First-principles data

Zr2AsSe6 (C2/m, No. 12) / r2SCAN+rVV10 / density of states at the Fermi level 0.44 per eV per atom
Nb2WCr (P4/mmm) / r2SCAN / CIE 1976 lightness 80 / CIELAB a* (+ red, − green) 0.00 / colour coordinate b* -1 / CIELAB chroma C* 1
V6CrGa (Amm2, No. 38) / r2SCAN / per-atom electron population of the occupied V(3d) states 4.0 / occupied V 3d band center relative to the Fermi level -1.46 eV / per-atom electron population of the occupied Cr(3d) states 5.2 / occupied Cr 3d band center relative to the Fermi level -1.61 eV / per-atom electron population of the occupied Ga(4s) states 1.2 / occupied Ga 4s band center relative to the Fermi level -7.35 eV
LaMg4Cu (P-62m, No. 189) / r2SCAN / electric field gradient (EFG) Vzz at lanthanum nuclei -6.96 ×10²¹ V/m² / η of the EFG at La 0.63 / La quadrupolar coupling constant CQ (absolute value) 34.7 MHz / highest La NQR frequency 7.12 MHz
orthorhombic cobalt ditelluride / r2SCAN / intraband plasma frequency 3.13 eV / root mean square (RMS) electron velocity on the Fermi surface 5.80 ×10⁵ m/s / product of electrical resistivity ρ and carrier mean free path λ 30.6 ×10⁻¹⁶ Ω m² / minimum plasma energy ħω_p 2.84 eV / maximum Drude plasma frequency 3.39 eV / ρλ along the most favorable axis 26.1 ×10⁻¹⁶ Ω m²
Ba4AuS3 (Pmmm) / r2SCAN+rVV10 / average QTAIM atomic volume of Ba 28.2 Å^3 / average QTAIM atomic volume of Au 42.1 Å^3 / average QTAIM atomic volume of S 37.6 Å^3
CaMgRhGe2 (I-4m2, No. 119) / r2SCAN / average QTAIM atomic volume of Ca 13.9 Å^3 / average QTAIM atomic volume of Mg 5.7 Å^3 / average QTAIM atomic volume of Rh 24.6 Å^3 / average QTAIM atomic volume of Ge 25.4 Å^3
LaYCo2Ge2C (Cm) / HSE06 / magnitude of the largest Co magnetic moment within atomic spheres 1.56 Bohr magnetons